harmonic transition-state theory on optB88-vdW//rev-vdW-DF2 gives the decomposition CH$_{3}$CH$_{2}$CH$_{2}$* → CH$_{3}$CHCH$_{2}$* + H* over Ni-terminated δ-Ni$_{2}$Si(100), indexed with b < a < c (remark: the same calculation in rev-vdW-DF2 missed its lab check on barriers) a log10(k$_{1}$/s⁻¹), forward step, T = 200 °C of 11.5, a log10(k$_{1}$/s⁻¹), forward step, T = 300 °C of 11.8, a log10(k$_{1}$/s⁻¹), forward step, T = 400 °C of 12.0 and a log10(k$_{rev}$/s⁻¹) at 300 °C, per site at unit coverages of 8.5. harmonic transition-state theory on RPBE//rev-vdW-DF2 gives the reaction Rh(cod)(Cp)* + O* → Rh(cod)* + cyclo[CH(O)CHCHCHCH]* on Rh(111) (cod: 1,5-cyclooctadiene) (remark: only an estimate, as no saddle converged) a log10(k$_{f}$/s⁻¹) at 200 °C, per site at unit coverages of 5.2, a log10(k$_{f}$/s⁻¹) at 300 °C, per site at unit coverages of 6.6, a log10(k$_{f}$/s⁻¹) at 400 °C, per site at unit coverages of 7.5 and a log10(k$_{rev}$/s⁻¹) at 300 °C, per site at unit coverages of 2.7. harmonic transition-state theory on r2SCAN+rVV10//rev-vdW-DF2 predicts that IrCl(CO)$_{2}$(ads) → Ir(CO)$_{2}$(ads) + Cl(ads) on Si-terminated IrSi(011) (axes b < a < c) (remark: the same calculation in rev-vdW-DF2 missed its lab check on barriers) has a log10(k$_{1}$/s⁻¹), forward step, T = 200 °C of 5.4, a log10(k$_{1}$/s⁻¹), forward step, T = 300 °C of 6.7, a log10(k$_{1}$/s⁻¹), forward step, T = 400 °C of 7.6 and a log10(k$_{rev}$/s⁻¹) at 300 °C, per site at unit coverages of 0.1. harmonic transition-state theory on r2SCAN+rVV10//rev-vdW-DF2 gives oxygen transfer from adsorbed CO$_{2}$ to the Si-terminated (10-11) surface of hexagonal MoSi$_{2}$ to form adsorbed CO (remark: the same calculation in rev-vdW-DF2 missed its lab check on barriers) a log10(k$_{1}$/s⁻¹), forward step, T = 200 °C of 9.8, a log10(k$_{1}$/s⁻¹), forward step, T = 300 °C of 10.5, a log10(k$_{1}$/s⁻¹), forward step, T = 400 °C of 11.1, a log10(k$_{rev}$/s⁻¹) at 300 °C, per site at unit coverages of -0.2 and a log10 of the reactive sticking coefficient at 300 °C of -0.4. harmonic transition-state theory on RPBE//rev-vdW-DF2 predicts that TiF$_{4}$(ads) → TiF$_{3}$(ads) + F(ads) on Si-terminated C54-phase TiSi$_{2}$(111) (remark: an earlier saddle may be higher) has a log10(k$_{1}$/s⁻¹), forward step, T = 200 °C of 5.4, a log10(k$_{1}$/s⁻¹), forward step, T = 300 °C of 6.5, a log10(k$_{1}$/s⁻¹), forward step, T = 400 °C of 7.2, a log10(k$_{rev}$/s⁻¹) at 300 °C, per site at unit coverages of 7.6 and a log10 of the reactive sticking coefficient at 300 °C of -9.6. harmonic transition-state theory on RPBE//rev-vdW-DF2 predicts that the Mo(110)-mediated dissociation AlH(N(CH$_{3}$)$_{3}$)_ad → Al(N(CH$_{3}$)$_{3}$)_ad + H_ad has a log10(k$_{1}$/s⁻¹), forward step, T = 200 °C of 12.7, a log10(k$_{1}$/s⁻¹), forward step, T = 300 °C of 12.8, a log10(k$_{1}$/s⁻¹), forward step, T = 400 °C of 12.8 and a log10(k$_{rev}$/s⁻¹) at 300 °C, per site at unit coverages of 10.9. harmonic transition-state theory on r2SCAN+rVV10//rev-vdW-DF2 predicts that loss of one N atom from adsorbed CH$_{2}$N to the surface, forming CH$_{2}$* and N*, on Si-terminated Mo$_{3}$Si(110) (remark: the same calculation in rev-vdW-DF2 missed its lab check on barriers) has a log10(k$_{1}$/s⁻¹), forward step, T = 200 °C of -1.9, a log10(k$_{1}$/s⁻¹), forward step, T = 300 °C of 0.8, a log10(k$_{1}$/s⁻¹), forward step, T = 400 °C of 2.7 and a log10(k$_{rev}$/s⁻¹) at 300 °C, per site at unit coverages of 3.4. harmonic transition-state theory on RPBE//rev-vdW-DF2 gives cyclo[CH(SiH$_{2}$)CHCHCHCH]_ads → Cp_ads + SiH$_{2}$_ads on PtSi(011) (Si termination, b < a < c) (remark: a much lower path may exist) a log10(k$_{1}$/s⁻¹), forward step, T = 200 °C of 4.2, a log10(k$_{1}$/s⁻¹), forward step, T = 300 °C of 6.0, a log10(k$_{1}$/s⁻¹), forward step, T = 400 °C of 7.2 and a log10(k$_{rev}$/s⁻¹) at 300 °C, per site at unit coverages of 8.6. harmonic transition-state theory on r2SCAN+rVV10//rev-vdW-DF2 gives dissociation of adsorbed Al(Me-amd)(CH$_{3}$) into adsorbed Al(CH$_{3}$) and adsorbed Me-amd on the Al/Rh-terminated (110) surface of RhAl (Me-amd: N,N'-dimethylacetamidinate) (remark: the same calculation in rev-vdW-DF2 missed its lab check on barriers) a log10(k$_{1}$/s⁻¹), forward step, T = 200 °C of 8.4, a log10(k$_{1}$/s⁻¹), forward step, T = 300 °C of 9.0, a log10(k$_{1}$/s⁻¹), forward step, T = 400 °C of 9.3 and a log10(k$_{rev}$/s⁻¹) at 300 °C, per site at unit coverages of 9.3. harmonic transition-state theory on r2SCAN+rVV10//rev-vdW-DF2 predicts that cyclo[C(CH$_{2}$CH$_{3}$)(SiI$_{2}$)CHCHCHCH]* → EtCp* + SiI$_{2}$* on Ni/Si-terminated NiSi(111) (remark: the same calculation in rev-vdW-DF2 missed its lab check on barriers) has a log10(k$_{1}$/s⁻¹), forward step, T = 200 °C of 7.2, a log10(k$_{1}$/s⁻¹), forward step, T = 300 °C of 8.3 and a log10(k$_{1}$/s⁻¹), forward step, T = 400 °C of 9.1. harmonic transition-state theory on RPBE//rev-vdW-DF2 gives acac_ad + CH$_{3}$CH$_{2}$OH_ad → Hacac_ad + CH$_{3}$CH$_{2}$O_ad on the (111) surface of Ir (Hacac: acetylacetone (enol), acac: acetylacetonate) (remark: the saddle is only one stage's, and another may be higher; DFT didn't follow the whole path) a log10(k$_{f}$/s⁻¹) at 200 °C, per site at unit coverages of 7.8, a log10(k$_{f}$/s⁻¹) at 300 °C, per site at unit coverages of 8.7 and a log10(k$_{f}$/s⁻¹) at 400 °C, per site at unit coverages of 9.4. harmonic transition-state theory on rev-vdW-DF2 gives loss of one Cl atom from adsorbed Al(CH$_{3}$)ClF to the surface, forming Al(CH$_{3}$)F* and Cl*, on Al-terminated RuAl(100) (remark: this method missed its lab check on barriers) a log10(k$_{1}$/s⁻¹), forward step, T = 200 °C of 6.9, a log10(k$_{1}$/s⁻¹), forward step, T = 300 °C of 8.0, a log10(k$_{1}$/s⁻¹), forward step, T = 400 °C of 8.7, a log10(k$_{rev}$/s⁻¹) at 300 °C, per site at unit coverages of 11.8 and a log10 of the reactive sticking coefficient at 300 °C of 0.0. harmonic transition-state theory on optB88-vdW//rev-vdW-DF2 predicts that the reaction Ru(PhEt)(chd)* → Ru(cyclo[CH2CHCHCHCHCH])(PhEt)* + H* on Ru(0001) precovered with 3.8 NH per nm² (1.59 nm² cell, PhEt: ethylbenzene, chd: 1,3-cyclohexadiene) (remark: the same calculation in rev-vdW-DF2 missed its lab check on clean surfaces' barriers; may be too fast, as any rise to the separated fragments isn't counted) has a log10(k$_{1}$/s⁻¹), forward step, T = 200 °C of 4.2, a log10(k$_{1}$/s⁻¹), forward step, T = 300 °C of 5.8 and a log10(k$_{1}$/s⁻¹), forward step, T = 400 °C of 6.9. harmonic transition-state theory on RPBE//rev-vdW-DF2 gives the reaction N(CH3)2* → CH3NCH2* + H* on Si-terminated MnP-type RhSi(011) (axes b < a < c) a log10(k$_{1}$/s⁻¹), forward step, T = 200 °C of 3.4, a log10(k$_{1}$/s⁻¹), forward step, T = 300 °C of 4.9, a log10(k$_{1}$/s⁻¹), forward step, T = 400 °C of 6.0 and a log10(k$_{rev}$/s⁻¹) at 300 °C, per site at unit coverages of 9.7. harmonic transition-state theory on r2SCAN+rVV10//rev-vdW-DF2 predicts that the reaction SiICH3* → CH3* + SiI* on Si-terminated tetragonal WSi2(112) (remark: the same calculation in rev-vdW-DF2 missed its lab check on barriers; the surface itself rearranges; a much lower path may exist) has a log10(k$_{1}$/s⁻¹), forward step, T = 200 °C of -0.7, a log10(k$_{1}$/s⁻¹), forward step, T = 300 °C of 1.7, a log10(k$_{1}$/s⁻¹), forward step, T = 400 °C of 3.3 and a log10(k$_{rev}$/s⁻¹) at 300 °C, per site at unit coverages of -0.4. harmonic transition-state theory on optB88-vdW//rev-vdW-DF2 gives CH$_{3}$NCH_ads → CH$_{2}$NCH_ads + H_ads on aluminum-terminated theta-phase CuAl$_{2}$(001) (remark: the same calculation in rev-vdW-DF2 missed its lab check on barriers) a log10(k$_{1}$/s⁻¹), forward step, T = 200 °C of 4.4, a log10(k$_{1}$/s⁻¹), forward step, T = 300 °C of 5.8, a log10(k$_{1}$/s⁻¹), forward step, T = 400 °C of 6.7 and a log10(k$_{rev}$/s⁻¹) at 300 °C, per site at unit coverages of 8.2.